{"compound": "Mo5NbCN5", "space_group": "Pm", "method": "PET-MAD-S 1.6 (machine-learned potential)", "Voigt–Reuss–Hill shear modulus [GPa]": 124.1, "aggregate Young's modulus Y (VRH) [GPa]": 319.8, "largest normal-mode wavenumber at the simulation cell's Brillouin-zone center [cm⁻¹]": 550.1, "Hill-averaged Poisson ratio": 0.289, "longitudinal acoustic velocity (polycrystalline average) [km/s]": 6.895, "isotropic aggregate VS [km/s]": 3.757}
{"compound": "PdLa2N2", "space_group": "I4/mmm", "method": "r2SCAN", "K0 [GPa]": 117}
{"compound": "wolframite-type TaGaO4", "space_group": "P2/c", "system": "Re_{Ta} defect, sublattice concentration 1/4", "method": "r²SCAN+rVV10", "net spin magnetisation per cell [μ_B]": 2, "maximum local spin moment [μ_B]": 1.026}
{"compound": "ScMgSe2", "space_group": "P-3m1", "system": "S_{Se} defect (next to 3 Mg and 3 Sc), sublattice concentration 1/18", "method": "r2SCAN", "cell parameter a [Å]": 3.850, "unit cell dimension c [Å]": 18.97, "average of the 6 shortest interatomic distances from the doping site [Å]": 2.683, "volume change per atom [%]": -0.742}
{"compound": "NbSi7C8", "space_group": "P-4m2", "method": "PBEsol+DMFT", "largest paramagnetic-state d-shell local moment at long times [μ_B]": 0.352, "largest instantaneous d-shell moment m_inst [μ_B]": 1.634}
{"compound": "AuPtMg2Ba", "space_group": "I4mm", "method": "r2SCAN", "E_form [eV atom⁻¹]": -0.74}
{"compound": "AuLaBa2 (110) surface", "space_group": "P4mm", "system": "5.5 Å thick layer", "method": "HSEsol+SOC", "remark": "doubtful: it includes the strain energy of another functional's geometry", "specific surface energy [J m-2]": 0.46}
{"compound": "Mg2La3Pt2AuIn", "space_group": "Amm2", "system": "neutral La interstitial, 36-atom cell", "method": "r²SCAN+SOC", "electronic density of states near the Fermi level (within about 0.4 eV) [states/eV per atom]": 0.608}
{"compound": "SnMg2SrSi (100) surface", "space_group": "I4mm", "system": "9.2 Å thick layer", "method": "v2-sregTM", "vacuum work function [eV]": 3.39}
{"compound": "cubic BaF2", "space_group": "Fm-3m", "system": "Ca substituting for Ba, 1 in 8", "method": "HSE06", "remark": "doubtful: it includes the strain energy of another functional's geometry", "substitution energy E_sub [eV]": 0.47}
{"compound": "TiNbGaC", "space_group": "P63mc", "system": "Al substituting for Ga, 12.5% Al", "method": "r2SCAN", "electronic density of states near the Fermi level (within about 0.4 eV) [states/eV per atom]": 0.324}
{"compound": "ordered In0.8Al0.2P0.6Sb0.4 (100) surface", "space_group": "I-4m2", "system": "6.4 Å thick layer", "method": "BEEF-vdW", "remark": "doubtful: it includes the strain energy of another functional's geometry", "specific surface energy [J m-2]": 0.59}